Calculated properties

Li4CuAt5 [R3m] by r2SCAN+rVV10 => electrons per atom (filled shells, Cu 3d) 9.9, band centre from the valence band top (filled shells, Cu 3d) -1.25 eV, electrons per atom (filled shells, At 6p) 5.6, band centre from the valence band top (filled shells, At 6p) -2.69 eV
AlZrRh₂ [P4/mmm] by r2SCAN => electrons per atom (filled shells, Rh 4d) 8.4, band centre from the Fermi level (filled shells, Rh 4d) -2.99 eV, electrons per atom (filled shells, Zr 4d) 2.9, band centre from the Fermi level (filled shells, Zr 4d) -2.68 eV, electrons per atom (filled shells, Al 3p) 2.1, band centre from the Fermi level (filled shells, Al 3p) -3.97 eV
C15 Fe₂Np by r2SCAN => electrons per atom (filled shells, Np 6d) 2.9, band centre from the Fermi level (filled shells, Np 6d) -2.80 eV, electrons per atom (filled shells, Np 5f) 4.1, band centre from the Fermi level (filled shells, Np 5f) -1.11 eV, electrons per atom (filled shells, Fe 3d) 6.7, band centre from the Fermi level (filled shells, Fe 3d) -2.65 eV
Co2FeSi [Fm-3m] by r2SCAN => electrons per atom (filled shells, Co 3d) 7.9, band centre from the Fermi level (filled shells, Co 3d) -3.04 eV, electrons per atom (filled shells, Fe 3d) 6.6, band centre from the Fermi level (filled shells, Fe 3d) -4.06 eV, electrons per atom (filled shells, Si 3p) 3.3, band centre from the Fermi level (filled shells, Si 3p) -5.23 eV
Bi₂InZr₆ [P6̄2m] by r2SCAN => electrons per atom (filled shells, Bi 6s) 1.6, band centre from the Fermi level (filled shells, Bi 6s) -11.78 eV, electrons per atom (filled shells, Bi 6p) 3.6, band centre from the Fermi level (filled shells, Bi 6p) -3.52 eV
TlBa₂Cu₂CmO₇ [Pmm2] by r2SCAN+U => electrons per atom (filled shells, O 2p) 5.1, band centre from the valence band top (filled shells, O 2p) -2.72 eV
PdRb₂PoO₆ [P3̄m1] by r2SCAN => electrons per atom (filled shells, O 2p) 4.9, band centre from the valence band top (filled shells, O 2p) -1.86 eV
IrSrRbCl₆ [P312] by r2SCAN+rVV10 => electrons per atom (filled shells, Rb 4p) 6.0, band centre from the valence band top (filled shells, Rb 4p) -9.92 eV, electrons per atom (filled shells, Ir 5d) 7.4, band centre from the valence band top (filled shells, Ir 5d) -2.04 eV, electrons per atom (filled shells, Cl 3p) 5.5, band centre from the valence band top (filled shells, Cl 3p) -2.88 eV